Calculated properties

- Ag$_2$TaNbO$_6$ (R3, rhombohedral): MACE-MPA-0 (machine-learned potential) K$_0$ 124 GPa
- GaAl$_4$PAs$_4$ (R3m, rhombohedral): PET-OMat-S+D3(BJ) (machine-learned potential) K$_0$ 74 GPa